Within r²SCAN+U, trigonal KScPuCl<sub>6</sub> (P-31c, No. 163) is found to have a net magnetic moment of 0.67 μB per atom.
trigonal PaV(PO<sub>4</sub>)<sub>2</sub> (P-3m1, No. 164) was studied in r²SCAN+U, where its energy above hull equals 58 meV/atom, its density equals 5.13 g/cm³ and its formation energy with spin-orbit coupling equals -2.830 eV/atom.
Within r2SCAN meta-GGA, CuAs2 (P21/c) is found to have a hole mass (along b) of 0.32 m_e, a hole mass (at 9° from the normal to the bc plane) of 0.34 m_e and a hole mass (at 9° from c) of 0.76 m_e.
monoclinic Pt<sub>8</sub>Zn<sub>2</sub>Ge (C2/m, No. 12) was studied in r2SCAN meta-GGA, where its reflectance (450 nm) equals 57 %, its reflectance (550 nm) equals 60 %, its reflectance (633 nm) equals 62 % and its reflectance (650 nm) equals 63 %.
Within r²SCAN shifted to the HSE06 gap, orthorhombic K<sub>5</sub>NbO<sub>4</sub>Cl<sub>2</sub> (Amm2, No. 38) is found to have an onset of direct absorption at 1 per μm of 5.86 eV, a calculated onset above band gap of 0.51 eV, an onset of direct absorption at 10 per μm of 6.72 eV, a direct absorption at 589 nm of 0.00 per μm and an efficiency of an ideal solar cell 0.5 μm thick by direct absorption of 0.0 %.
Within r2SCAN meta-GGA, monoclinic Sc<sub>4</sub>Ni<sub>2</sub>Zn<sub>5</sub> (P2/m, No. 10) is found to have a states at the Fermi level per eV per atom of its element (Sc 3d) of 0.86, a states at the Fermi level per eV per atom of its element (Ni 3d) of 0.27 and a states at the Fermi level per eV per atom of its element (Zn 3d) of 0.009.
Within r²SCAN+rVV10, orthorhombic FrBaSb (Pnma, No. 62) is found to have an energy above hull of 0.0 meV/atom, a density of 5.55 g/cm³ and a formation energy with spin-orbit coupling of -0.995 eV/atom.
Within r2SCAN meta-GGA, tetragonal K<sub>3</sub>AmF<sub>8</sub> (I4/mmm, No. 139) is found to have an electrons per atom (filled shells, F 2p) of 5.5 and a band centre from the valence band top (filled shells, F 2p) of -1.94 eV.
Within r2SCAN meta-GGA, tetragonal Ti<sub>5</sub>Si<sub>2</sub>Sb (I4/mcm, No. 140) is found to have a shear modulus of 88.1 GPa, a Young's modulus of 218 GPa, a Poisson ratio of 0.24, a density of 5.26 g/cm³, a hydrostatic bulk modulus of 137 GPa and a universal anisotropy index of 0.15.
cubic NiCo<sub>3</sub>Se<sub>4</sub> (P-43m, No. 215) was studied in r2SCAN meta-GGA, where its largest spin moment within a sphere equals 2.11 μB.
orthorhombic RhZn<sub>5</sub> (Immm, No. 71) was studied in r2SCAN meta-GGA, where its wavelength (dip in reflectance) equals 690 nm and its reflectance (dip in reflectance) equals 46 %.
monoclinic Ag<sub>3</sub>CuF<sub>6</sub> (P2<sub>1</sub>/c, No. 14) was studied in r²SCAN shifted to the HSE06 gap, where its refractive index at long wavelengths equals 2.48, its electronic permittivity equals 6.14, its refractive index at 589 nm equals 2.01, its birefringence at long wavelengths equals 0.115, its birefringence at 589 nm equals 0.384 and its onset of direct absorption at 1 per μm equals 1.63 eV.